Simulation summary

Compound; Symmetry; Functional; Mass per unit volume [g/cm³]; Energy above the lowest-energy combination of other phases [meV atom⁻¹]; Cohesive energy [eV/atom]
Ba₂I₂O₂Zn; #12; r2SCAN+rVV10; 5.45; 22; 4.35